DFT results

- C$_{7}$H$_{14}$BiNO$_{2}$S$_{2}$ (space group P2$_{1}$, no. 4): r²SCAN+rVV10 elastic tensor component C$_{44}$ 7.1 GPa, elastic tensor component C$_{55}$ 8.6 GPa, elastic tensor component C$_{66}$ 5.3 GPa, elastic tensor component C$_{15}$ 1.2 GPa, elastic tensor component C$_{25}$ -1.4 GPa, elastic tensor component C$_{35}$ 6.3 GPa